DFT results

PBEsol predicts that Ag5Ga4 (space group #139) has a lowest optical phonon at the zone centre (negative if imaginary) of -54.08 cm⁻¹.

PET-OMat-S (machine-learned potential) predicts that Sc4Pd2NiZn (space group #166) has a lowest optical phonon at the zone centre (negative if imaginary) of 58.06 cm⁻¹.

r2SCAN gives Ti2Cu3Si (space group #194) a lowest optical phonon at the zone centre (negative if imaginary) of 119.3 cm⁻¹.

PBEsol gives InGa3N2As2 (space group R3m) a lowest optical phonon at the zone centre (negative if imaginary) of 28.99 cm⁻¹.